Calculated properties

With binary-encounter-Bethe (BEB) theory on G0W0 levels//ωB97X-D3(BJ), we obtain for gaseous CoCl(tmeda) (name: chloro(tetramethylethylenediamine)cobalt) (remark: not checked against measurements) a total electron ionization cross section at 50 eV of 29.1 Å², a total electron ionization cross section at 70 eV of 31.1 Å², a total electron ionization cross section at 100 eV of 30.8 Å², a total electron ionization cross section at 200 eV of 25.3 Å², a total electron ionization cross section at 500 eV of 15.4 Å² and a total electron ionization cross section at 1000 eV of 9.53 Å².